monoclinic O₂S₃Sr₂Y₂ (C2/m, #12) | EV93 | calculated band gap: 2.66 eV
tetragonal Ge₂NbV₂ (P4/mbm, #127) | r²SCAN+SOC | density of states within about 0.2 eV of the Fermi level: 0.794 states/eV per atom
Mo2RuCo (P4/mmm) | vdW-DF-cx | formation energy: 0.02 eV/atom
In4N2AsSb (Pmm2) | HSE06 | density of states within about 0.2 eV of the Fermi level: 0.106 states/eV per atom
tetragonal Co₃FeNi₃ (I4mm, #107) | EAM (force field) | lowest optical phonon at the zone centre (negative if imaginary): 92.01 cm⁻¹
CoGaAl (P42/mmc) | GGA-PBEsol | formation energy: -0.37 eV/atom
Sc4PdPt2Ga (R-3m) | r²SCAN+SOC | density of states within about 0.2 eV of the Fermi level: 0.536 states/eV per atom
monoclinic Cu₂S₂SeSn (C2/m, #12) | GGA-PBEsol | density: 5.689 g/cm³ | mean distance to the nearest neighbour: 2.372 Å | lattice constant a: 12.53 Å | lattice constant b: 6.734 Å | lattice constant c: 5.383 Å | β of the conventional cell: 91.29 °
TlNbOBr4 (C2), -0.8% biaxial strain in the (010) plane | r²SCAN+rVV10 | volume: 26.7 Å³/atom
orthorhombic AgIn₂NaSe₄ (Ama2, #40) | PET-MAD-S 1.6 (machine-learned potential) | volume: 29.1 Å³/atom
orthorhombic V₂S₅ (vanadium(V) sulfide) (Pmmn, #59) | HSE06+D3(BJ) | calculated smallest direct gap: 1.446 eV | hole mass (harmonic mean over directions): 1.027 m_e
YTeF (P63/mmc), +2.4% uniaxial strain along [11-20] | HSE06 | lattice constant a: 4.147 Å | lattice constant c: 19.58 Å | density: 5.274 g/cm³ | mean distance to the nearest neighbour: 2.682 Å | shortest distance from Y to its first shell of neighbours: 2.349 Å | longest distance from Y to its first shell of neighbours: 3.024 Å
trigonal Al₄Ga₃InN₈ (P3m1, #156), +1.5% uniaxial strain along [0001] | r²SCAN | volume: 11.5 Å³/atom
tetragonal Hf₂Mn (I4/mmm, #139) | HSEsol+SOC | calculated band gap: 0.00 eV
cubic perovskite BaNbO₃ | LAK | formation energy: -3.08 eV/atom
tetragonal MnPd (P4/mmm, #123), at 12 GPa | WC (remark: not the ground state) | net magnetic moment: 2.14 μB/atom
orthorhombic Al₂LaO₆Y (Imm2, #44), at 3 GPa | r²SCAN | calculated band gap: 4.67 eV
tetragonal MnNi₂V (I4/mmm, #139) | MACE-MPA-0 (machine-learned potential) | formation energy: -0.18 eV/atom
KTlCdSnS4 (I222) | GGA-PBEsol | hole mass (harmonic mean over directions): 3.302 m_e | shear modulus (Hill average): 14.64 GPa | Young's modulus (Hill average): 37.57 GPa | Poisson's ratio (Hill average): 0.283 | longitudinal speed of sound in a polycrystal: 3.093 km/s
tetragonal CoB (cobalt monoboride) (I4₁/amd, #141), -1% biaxial strain in the (001) plane | r²SCAN (remark: doubtful: the average over energy may be far from the value at the Fermi level itself, and can even change the other way) | density of states within about 0.2 eV of the Fermi level: 0.632 states/eV per atom
β-SnSe (Cmcm), +3% biaxial strain in the (001) plane | r²SCAN+rVV10 (remark: doubtful: the gap is so narrow that the bands may be inverted) | mean electron effective mass: 0.21 m_e
rhombohedral Cr₂MnSe₆Si (R3, #146), +2% biaxial strain in the (0001) plane, other dimensions held | r²SCAN | net magnetic moment: 1.10 μB/atom
orthorhombic La₄RuZn₃ (Pmm2, #25) | HSE06 | calculated band gap: 0.00 eV
rhombohedral I₆In₂LaNa (R3, #146) | HSE06 | lattice constant a: 8.551 Å | lattice constant c: 21.99 Å | density: 4.125 g/cm³ | mean distance to the nearest neighbour: 3.236 Å | shortest distance from Na to its first shell of neighbours: 3.227 Å | longest distance from Na to its first shell of neighbours: 3.326 Å